DFT results

Ca₃N₄Pu in C2/m by r²SCAN shifted to the HSE06 gap → long-wavelength refractive index 2.65, high-frequency dielectric constant ε∞ 7.04, refractive index n (λ = 589 nm) 2.93, zero-frequency electronic birefringence Δn(0) 0.096, birefringence at a wavelength of 589 nm 0.462, optical absorption edge at 1 μm⁻¹ (direct transitions only) 1.86 eV